With GGA-PBE, we obtain for RbSbSe2 (No. 15) a formation enthalpy of -0.71 eV/atom.
With r2SCAN+D4, we obtain for BiIrOS2 (C2/m) a magnetization M of 0.00 μ_B/atom.
Calculations on VOF (No. 92) (transition: Curie) with r2SCAN fit to orders, Monte Carlo yield a Curie temperature from energy mapping of 207 K.
Calculations on Cs3Au(N3)2 (No. 125) with r2SCAN+rVV10 yield a magnetization M of 0.00 μ_B/atom.
With r²SCAN, we obtain for Mn4OSe3 (No. 160) a ρ of 4.30 g/cm³, a formation energy ΔEcp relative to the most competing phases of 85 meV/atom and a cohesive energy Ec of 4.01 eV/atom.
With r²SCAN, we obtain for double perovskite Ba2MgOsO6 a ρ of 7.39 g/cm³, a cohesive energy Ec of 5.54 eV/atom and a total density of states (TDOS) at EF of 0.48 per eV per atom.
Calculations on Rb6V11O28 (No. 6) with r2SCAN+U (remark: the magnetic order is undecided) yield a magnetization M of 0.11 μ_B/atom.
With HSE, we obtain for CdV2O6 (No. 6) a computed Eg (direct) of 4.00 eV.
Calculations on CsCu2F7 (Pmc21) with r²SCAN yield a largest atom-resolved magnetic moment of 1.10 Bohr magnetons, a μ0M of 0.00 T and an energy gain of the FM state over the most stable alternative spin configuration of -212 meV per magnetic atom.
With r2SCAN+rVV10, we obtain for KGeCl3 (No. 148) a volume per atom of 29.9 Å³/atom.
With r²SCAN, we obtain for Nb3AlC2 (No. 194) a ρ of 6.79 g/cm³, a formation energy ΔEcp relative to the most competing phases of -1 meV/atom, a cohesive energy Ec of 6.99 eV/atom and a total density of states (TDOS) at EF of 0.24 per eV per atom.
With r2SCAN+U, we obtain for LiZnNiF6 (No. 7) a formation enthalpy of -2.42 eV/atom.
Calculations on InI (No. 129) with r2SCAN+rVV10 yield a magnetization M of 0.00 μ_B/atom.
Calculations on Na2PdCl4 (No. 123) with HSE yield a computed band gap of 2.59 eV.
Calculations on MnCoP2 (No. 31) with r²SCAN yield a volume per atom of 11.3 Å³/atom.
With r2SCAN+rVV10, we obtain for Bi2Th5S13 (No. 164) a magnetization M of 0.00 μ_B/atom.